DFT results

monoclinic TaNiSi in P21/m, monoclinic was studied in r²SCAN, where its atomic volume equals 13.3 Å^3/atom.
Within r²SCAN, tetragonal Rb2KHg2F7 in I4/mmm, tetragonal is found to have a shortest Hg–F bond length of 2.24 Å, a shortest Rb–F bond length of 2.70 Å and a shortest K–F bond length of 3.11 Å.
Within r²SCAN, hexagonal MgTa3B8 in P6/mmm, hexagonal is found to have an imaginary part of the interband dielectric function at 0.5 eV of 72, an imaginary part of the interband dielectric function at 0.75 eV of 55, an imaginary part of the interband dielectric function at 1 eV of 50, an imaginary part of the interband dielectric function at 1.25 eV of 43, an imaginary part of the interband dielectric function at 1.5 eV of 25 and an imaginary part of the interband dielectric function at 2 eV of 17.
monoclinic La6SnAs2Te3 in C2/m, monoclinic was studied in r²SCAN+rVV10, where its (ρλ)_max (worst transport axis) equals 32.6 ×10⁻¹⁶ Ω m².